Computed values

Σ99 (557)[1-10] symmetric tilt grain boundary in fcc Cu | r²SCAN (remark: a lower structure may exist; may depend on the cell's size) | shortest Cu–Cu interatomic distance: 2.36 Å